Calculated properties

r²SCAN+rVV10 run on otherwise clean Si(001)-2×1, reaction SiH2* → SiH* + H* (decomposition of an adsorbed fragment; the group's H moves to a surface Si atom that is bonded to its site) bridging neighbouring atoms of two dimers in one row (Si and Si), 2.36 nm² cell (remark: the reference surface relaxed to a lower form) finished: TS distance between the H and Si atoms that become bonded = 1.74 Å, transition-state interatomic distance of the Si–H bond broken in the reaction = 1.78 Å, lower bound on the TS imaginary frequency = 521 cm^-1